Compound	Symmetry	Case	Theory	Remark	Calculated band gap [eV]	expt.
AlInMgO$_4$	R3m	uniaxial [0001] strain of +1%	DFT-HSE06	-	4.27	-
AuPtAg$_{10}$	Fmmm	under biaxial strain of +3% in the (100) plane	DFT-r2SCAN	-	0.00	-
Hg2AuCu	P4/mmm	-	DFT-HSE06	-	0.00	-
V$_2$Mo$_4$C$_3$	P31m	-	optB88-vdW	-	0.00	-
TeO$_2$	C2	-	r2SCANh	-	3.87	TeO2 (α, P41212): optical gap 3.75 eV
InCd$_2$KSe$_4$	I$\bar{4}$2m	under biaxial strain of +2% in the (001) plane	DSH	-	1.77	-
PtPd$_2$V	P4/mmm	under biaxial strain of -1.6% in the (100) plane	PBEsol+DMFT	-	0.00	-
cubic InP	F$\bar{4}$3m	uniaxial [110] strain of +0.8%	DFT-HSE06	-	1.32	unstrained InP (cubic (-43m), F-43m): band gap 1.35 eV
Mg$_2$NaCsAs$_2$	P4mm	using the CsNaMg$_2$P$_2$ cell parameters	SCAN	-	1.25	-
ordered Cd$_{0.75}$Hg$_{0.25}$Te	Pm	-	DFT (LDA)	doubtful: the gap is so narrow that the bands may be crossed or inverted	0.08	Cd0.75Hg0.25Te (alloy, F-43m): optical gap 1.03 eV (film, electrodeposited, annealed at 300 C, optical absorption)
MgCaK$_2$As$_2$	P$\bar{4}$m2	-	DFT-PBEsol	-	1.22	-
AuK$_3$Rb$_2$O$_2$Te	Pmm2	-	RS-DDH	-	3.51	-
ZnMg$_2$C$_3$N$_6$	C2/m	-	DD-RSH-CAM	-	5.89	-
BSi2As	I-42d	+1.5% biaxial strain in the (001) plane	DFT-PBEsol	-	0.00	-
ordered Sc$_{0.5}$Al$_{0.5}$N	P3m1	under biaxial strain of -1% in the (11$\bar{2}$0) plane	RS-DDH	-	4.61	-
MoBiN$_3$	Cmcm	using the YMoN$_3$ cell parameters	DFT-HSE06	-	1.02	-